Simulation summary

With r2SCAN+D3(BJ)-ATM, we obtain for Ca2LaTaO6 (P21/c, No. 14) a conduction-band effective mass of 1.19 m_0.
With r2SCAN+rVV10, we obtain for Mg4AsSe2Cl (I4/mmm) a conduction-band effective mass of 0.34 m_0.
With r2SCAN, we obtain for Ba4Cd2BiAsSb2 (Pm, No. 6) a conduction-band effective mass of 0.42 m_0.
Calculations on Mg2Cd4SeSTe4 (Cm, No. 8) with LDA yield a conduction-band effective mass of 0.10 m_0.
With PBEsol+D3, we obtain for Al3As2Sb (Imm2) a conduction-band effective mass of 0.32 m_0.
Calculations on Li2ReBr5Cl (P1, No. 1) with r2SCAN+rVV10 (remark: not the ground state; doubtful) yield a conduction-band effective mass of 1.92 m_0.
With PBEsol, we obtain for ordered Ge0.2Si0.8C (R3m, No. 160) a conduction-band effective mass of 0.30 m_0.
Calculations on CdPbTeO6 (P312, No. 149) with MS0 yield a conduction-band effective mass of 0.20 m_0.
With r2SCAN, we obtain for LiCaP (P-62m, No. 189) a conduction-band effective mass of 0.40 m_0.
With LDA, we obtain for Mg4Cd2Te3S3 (P1, No. 1) a conduction-band effective mass of 0.17 m_0.
Calculations on Ba3InN3 (P63/m) with PBEsol (remark: doubtful: the gap is so narrow that the bands may be inverted) yield a conduction-band effective mass of 0.23 m_0.
With TM, we obtain for ordered Ba0.25Ca0.75Se (Cmmm, No. 65) (remark: doubtful) a conduction-band effective mass of 0.41 m_0.